Simulation summary

orthorhombic GdKMgSe$_3$ (space group Cmcm) by r2SCAN+rVV10 shifted to the HSE06 gap → refractive index for 589 nm light polarised parallel to the a-axis 2.40, refractive index n along [010] at λ = 589 nm 2.26, refractive index along the c axis at 589 nm 2.35
triclinic KS$_3$Sn (space group P-1) by r2SCAN+rVV10 shifted to the HSE06 gap → refractive index n along [010] at λ = 589 nm 2.21, refractive index at 589 nm for light polarized at 27° to a 2.48, refractive index at 589 nm at 13° to the c axis 2.65
monoclinic MnTe$_3$TiTl (space group P2$_1$/m) by r2SCAN+rVV10 shifted to the HSE06 gap → refractive index n along [010] at λ = 589 nm 3.63, refractive index at 589 nm for light polarized at 24° to a 3.51, refractive index at 589 nm at 38° to the c axis 3.82
monoclinic CsGePuSe$_3$ (space group P2$_1$/m) by r2SCAN+rVV10 shifted to the HSE06 gap → refractive index at 589 nm at 17° to the c axis 2.50, refractive index at 589 nm for light polarized at 38° to a 2.86, refractive index n along [010] at λ = 589 nm 3.23